DFT results

Compound; Case; Functional; Remark; Magnetization M [μB per atom]
vanadium tin selenide VSnSe₄; two-dimensional structure, uniaxial ΔL/L_0 = -2% along the in-plane direction orthogonal to a shortest lattice vector; DFT (PBE); doubtful; 0.1